Calculated properties

binary-encounter-Bethe (BEB) theory on G0W0 levels//ωB97X-D3(BJ) predicts that gaseous GaEt2Cl (name: chlorodiethylgallium) (remark: not checked against measurements) has a total electron-impact ionization cross section at 70 eV of 18.7 Å², a total electron-impact ionization cross section at 100 eV of 18.1 Å², a total electron-impact ionization cross section at 200 eV of 14.4 Å², a total electron-impact ionization cross section at 500 eV of 8.60 Å² and a total electron-impact ionization cross section at 1000 eV of 5.30 Å². binary-encounter-Bethe (BEB) theory on Hartree-Fock orbitals with an ωB97M-V threshold gives gaseous MoF5(NiPr2) (name: (diisopropylamido)pentafluoromolybdenum) (remark: not checked against measurements) a total electron-impact ionization cross section at 70 eV of 22.5 Å², a total electron-impact ionization cross section at 100 eV of 23.3 Å², a total electron-impact ionization cross section at 200 eV of 20.2 Å², a total electron-impact ionization cross section at 500 eV of 12.7 Å² and a total electron-impact ionization cross section at 1000 eV of 7.96 Å². binary-encounter-Bethe (BEB) theory on G0W0 levels//ωB97X-D3(BJ) predicts that gaseous InMe3(NMe3) (name: trimethyl(trimethylamine)indium) (remark: not checked against measurements) has a total electron-impact ionization cross section at 70 eV of 26.5 Å², a total electron-impact ionization cross section at 100 eV of 25.7 Å², a total electron-impact ionization cross section at 200 eV of 20.5 Å², a total electron-impact ionization cross section at 500 eV of 12.1 Å² and a total electron-impact ionization cross section at 1000 eV of 7.36 Å². binary-encounter-Bethe (BEB) theory on G0W0 levels//ωB97X-D3(BJ) gives gaseous Co(OMe)2 (name: dimethoxocobalt) (remark: not checked against measurements) a total electron-impact ionization cross section at 70 eV of 13.2 Å², a total electron-impact ionization cross section at 100 eV of 13.4 Å², a total electron-impact ionization cross section at 200 eV of 11.5 Å², a total electron-impact ionization cross section at 500 eV of 7.32 Å² and a total electron-impact ionization cross section at 1000 eV of 4.60 Å².